DFT-r2SCAN run on LaMg9Pd3 (C2/m, no. 12) finished: density of electronic states at ε_F = 0.49 per eV per atom
DFT-r2SCAN run on Ti2Al (Pnma) finished: calculated electronic band gap = 0.00 eV
r2SCAN+rVV10 run on C10H18P2Sn (C2/c, no. 15) finished: b-axis electron effective mass = 0.40 m₀, c-axis electron effective mass = 0.69 m₀, electron effective mass perpendicular to the bc plane = 6.6 m₀
DFT-r2SCAN run on EuZnSbF (P4/nmm, no. 129) finished: average QTAIM atomic volume of Eu = 19.8 Å3, average QTAIM atomic volume of Zn = 16.2 Å3, average QTAIM atomic volume of Sb = 35.4 Å3, average QTAIM atomic volume of F = 13.7 Å3